Σ73 (11 5 0)[001] symmetric tilt grain boundary in bcc Mo
functional: r2SCAN meta-GGA
remark: this method missed its lab check
grain boundary energy: 2.308 J/m²
excess volume per area: 0.28 Å

Σ3 [1-10] (22-1)/(001) asymmetric tilt boundary in CsCl-type RhAl
functional: DFT (PBEsol)
remark: not checked against measurements
grain boundary energy: 1.232 J/m²

Σ5(310)[001] STGB in fcc Cu
functional: r2SCAN meta-GGA
remark: this method missed its lab check
grain boundary energy: 0.972 J/m²
excess volume per area: 0.33 Å

rock-salt TiN Σ3 (77-5)/(-1 -1 11)[1-10] asymmetric tilt grain boundary
functional: RPBE
remark: not checked against measurements
grain boundary energy: 2.064 J/m²

rock-salt MgO Σ3 (55-1)/(117)[1-10] asymmetric tilt grain boundary
functional: HSE06 hybrid DFT
remark: not checked against measurements
grain boundary energy: 2.221 J/m²

Σ97 (5 5 12)[1-10] symmetric tilt grain boundary in bcc W
functional: r2SCAN meta-GGA
remark: this method missed its lab check
grain boundary energy: 2.148 J/m²
excess volume per area: 0.25 Å

asymmetric Σ9 [1-10] (11 11 -1)//(-1-11) tilt boundary in face-centered cubic iridium
functional: r2SCAN meta-GGA
remark: this method missed its lab check
grain boundary energy: 1.5 J/m²
excess volume per area: 0.32 Å

the asymmetric 46.4° grain boundary (12 -11 5)/(16 -3 -5) (Σ29) in fcc Al
functional: RPBE
remark: not checked against measurements; a lower structure may exist; sensitive to the k-points
grain boundary energy: 0.47 J/m²